formula, symmetry, case, functional, remark, result
C14 Laves phase ZrRu₂, -, -, DFT-r2SCAN, -, mass per unit volume 9.93 g cm⁻³; decomposition energy ΔEd (compound minus competing phases) 79 meV/atom; cohesive energy of the solid 6.48 eV atom⁻¹; electronic density of states at the Fermi level N(EF) 0.95 per eV per atom
Co₂Al₂Si(11-20) slab, P-3m1, nonmagnetic calculation, DFT-r2SCAN, -, specific surface energy 2.06 J m⁻²
LaGd₄Y₃O₈Te₂F₄, Amm2, -, DFT-r2SCAN, the magnetic order is undecided, magnetic moment 0.00 μB per atom
Mg₂MnPd₃Te₃, Imm2, -, DFT-r2SCAN, -, volume 21.3 Å3/atom
Nd₂Zn₅Ge₃, P4mm, -, r²SCAN with the coupling to phonons, -, Sommerfeld constant γ from r2SCAN 15.47 mJ/(mol K²)
Na₂LiTaNb₂O₆, P3m1, -, DFT-HSE06, -, calculated minimum direct band gap 2.24 eV
CdIn₂GeP₄, I-42m, temperature: 300, "Boltzmann equation in PET-MAD, on a structure that the potential relaxed and DFT didn't", -, "ratio of coherences' conductivity κC to total lattice thermal conductivity at 300 K (Boltzmann equation, machine-learned force field) 0.29 %; proportion of heat-carrying phonon scattering due to 4-phonon interactions at 300 K (Peierls-Boltzmann equation, machine-learning force field) 15.1 %; mean free path above which phonons carry half of the heat at 300 K (Boltzmann transport, machine-learned potential) 390.0 nm; κ_lat (a axis, 300 K, MLIP-BTE) 19.96 W/m·K; lattice thermal conductivity along the b axis at 300 K from the Boltzmann transport equation with a machine-learning potential 19.96 W/m·K; lattice thermal conductivity along [001] at 300 K obtained by solving the BTE with MLIP force constants 18.16 W/m·K"
Na3NbO4, P2/c, -, DD-RSH-CAM with spin-orbit coupling, -, calculated band gap 7.55 eV